First-principles data

[r²SCAN+rVV10] Ru(0001) (clean surface), full inhibitor layer of benzaldehyde (bound by benzaldehyde → C7H5O* + ½ H2), 2.5 molecules per nm² in a 1.57 nm² surface cell: mean length of the O-Ru bonds to the surface = 2.16 Å, mean length of the C-Ru bonds to the surface = 2.27 Å, mean Bader charge of a molecule's largest adsorbed fragment = -0.92 e, change in the cell's dipole moment from the uninhibited surface (positive if its positive end points outward) = 1.08 e Å